Computed values

## α-cristobalite SiO2(101) with 4.9 single silanols per nm², band of the Si-O stretch of OH bonded to Si (mixed with the bend of OH bonded to Si; motion of the slab's own bonds; the lower in wavenumber of 2 such; 3 modes per cell) at the reacting site before the step Sn-O-H* + HfCl4 → Sn-O-HfCl3* + HCl (earlier: SnCl4 binds at O-H and loses Cl as HCl, then H2O replaces the grafted group's Cl with OH, releasing HCl (three times)), 1.6 nm² cell
r²SCAN+rVV10 results
remark: not checked against measurements
per-cell infrared absorption intensity for light polarized normal to the surface: 330 km/mol